Calculated properties

Task: estimate the r2SCAN result for α-LiNH₂ (I4̄, No. 82).
Answer: position of the strongest infrared absorption band 402 cm-1, integrated intensity of the strongest infrared absorption band 408 km/mol, total intensity of the IR-active modes 960 km/mol and maximum polar-mode LO frequency ωLO 3508 cm-1

Task: estimate the HSE06+SOC result for hole carriers in LaS₂ (Pnma, No. 62).
Answer: maximum power factor divided by relaxation time at 300 K 14 ×10¹⁰ W/(m K² s), maximum power factor divided by relaxation time at 600 K 29 ×10¹⁰ W/(m K² s) and maximum power factor divided by relaxation time at 900 K 41 ×10¹⁰ W/(m K² s)

Task: estimate the r2SCAN+SOC result for AgInTeS (Cc) (remark: The undoped crystal's own electrons and holes change the coefficient by 10 μV/K or more up to 10¹⁹ per cm³ at 900 K, and the second set's often at heavier doping and lower temperature too. Those values, of which some even have their sign reversed, hang on the gap, and on giving electrons and holes the same relaxation time. r2SCAN usually makes a gap too narrow. HSE06 gives these bands a gap of 1.09 eV).
Answer: intrinsic thermopower along the most conductive direction at 600 K -350 μV/K, intrinsic thermopower along the most conductive direction at 900 K -251 μV/K, undoped Seebeck coefficient along the second-best conducting direction at 600 K -455 μV/K, undoped Seebeck coefficient along the second-best conducting direction at 900 K -318 μV/K, Seebeck coefficient α without doping (third most conductive axis, T = 600 K) -436 μV/K and Seebeck coefficient α without doping (third most conductive axis, T = 900 K) -308 μV/K

Task: estimate the r2SCAN result for Mg30CdZnO32 (P4/mmm).
Answer: square root of the c-axis mean-square displacement (MSD) of Mg at 298 K 0.064 Å, u_rms,⊥c(Mg, 298 K) 0.064 Å, square root of the c-axis mean-square displacement (MSD) of Cd at 298 K 0.058 Å, u_rms,⊥c(Cd, 298 K) 0.058 Å, square root of the c-axis mean-square displacement (MSD) of Zn at 298 K 0.069 Å and u_rms,⊥c(Zn, 298 K) 0.066 Å

Q: What does r2SCAN give for beta-Ga2Se3 (Cc) (remark: signs depend on the cell's orientation)?
A: The lattice contribution to the linear electro-optic coefficient r33 is -1.98 pm/V, the lattice contribution to the linear electro-optic coefficient r21 is -0.36 pm/V, the lattice contribution to the linear electro-optic coefficient r62 is -0.33 pm/V, the lattice contribution to the linear electro-optic coefficient r23 is 1.09 pm/V, the lattice contribution to the linear electro-optic coefficient r11 is -0.03 pm/V and the lattice contribution to the linear electro-optic coefficient r42 is 0.60 pm/V.

Q: What does HSE06+SOC give for hole carriers in AlCuGeTe₄ (I4̄, No. 82)?
A: The Seebeck coefficient (1e+18 cm⁻³ doping, 900 K) is 177 μV/K, the Seebeck coefficient (1e+19 cm⁻³ doping, 900 K) is 397 μV/K, the Seebeck coefficient (1e+20 cm⁻³ doping, 900 K) is 239 μV/K and the Seebeck coefficient (1e+21 cm⁻³ doping, 900 K) is 103 μV/K.

Task: estimate the r2SCAN result for CuVP₂O₈ (P2₁/m, No. 11) (temperature: 600 K).
Answer: median speed of heat-carrying phonons along the lowest-κ direction 1.7 km s⁻¹ and median phonon scattering time for heat-carrying modes in the direction of poorest heat conduction 5.0 ps

Task: estimate the r2SCAN result for Sr5Ru4O15 (P-3c1) (remark: without LO-TO splitting).
Answer: highest-frequency Γ mode without LO–TO splitting 783 cm-1

Q: What does r2SCAN give for ordered Sr₀.₅Ca₀.₅F₂ (P4/mmm, No. 123) (temperature: 600 K)?
A: The cubic anharmonic force as a percentage of the harmonic force at classical thermal displacements is 28, the % of heat-carrying phonon scattering from 4ph processes is 17 and the percent of lattice heat conduction due to interband phonon tunneling is 16.

Q: What does HSE06+SOC give for electrons in Cu2HgSnTe2S2 (C2)?
A: The maximum power factor divided by relaxation time at 300 K is 3.4 ×10¹⁰ W/(m K² s), the maximum power factor divided by relaxation time at 600 K is 12 ×10¹⁰ W/(m K² s) and the maximum power factor divided by relaxation time at 900 K is 22 ×10¹⁰ W/(m K² s).

Q: What does r2SCAN+U give for VZrO₄ (I4₁md, No. 109) (remark: has imaginary modes)?
A: The min. phonon freq. (imag. as negative) is -334 cm-1 and the maximum phonon frequency is 791 cm-1.

Task: estimate the r2SCAN+SOC result for holes in HgZn3S4 (P-43m).
Answer: maximum power factor divided by relaxation time at 300 K 19 ×10¹⁰ W/(m K² s), maximum power factor divided by relaxation time at 600 K 52 ×10¹⁰ W/(m K² s) and maximum power factor divided by relaxation time at 900 K 89 ×10¹⁰ W/(m K² s)

Task: estimate the r2SCAN result for InAgGeS₄ (I4̄, No. 82).
Answer: position of the strongest infrared absorption band 368 cm-1, integrated intensity of the strongest infrared absorption band 570 km/mol, total intensity of the IR-active modes 1913 km/mol and maximum polar-mode LO frequency ωLO 403 cm-1

Q: What does HSE06+SOC give for holes in Ba2HfTiO6 (P4mm)?
A: The Seebeck coefficient (1e+18 cm⁻³ doping, 900 K) is 775 μV/K, the Seebeck coefficient (1e+19 cm⁻³ doping, 900 K) is 577 μV/K, the Seebeck coefficient (1e+20 cm⁻³ doping, 900 K) is 380 μV/K and the Seebeck coefficient (1e+21 cm⁻³ doping, 900 K) is 194 μV/K.

Q: What does r2SCAN give for YLaO₃ (P2₁/m, No. 11)?
A: The average phonon frequency of the La atoms is 137 cm-1, the average phonon frequency of the Y atoms is 208 cm-1 and the average phonon frequency of the O atoms is 372 cm-1.

Task: estimate the r2SCAN+SOC result for hole carriers in BiScB₂O₆ (R3̄, No. 148).
Answer: Seebeck coefficient (1e+18 cm⁻³ doping, 900 K) 831 μV/K, Seebeck coefficient (1e+19 cm⁻³ doping, 900 K) 632 μV/K, Seebeck coefficient (1e+20 cm⁻³ doping, 900 K) 434 μV/K and Seebeck coefficient (1e+21 cm⁻³ doping, 900 K) 235 μV/K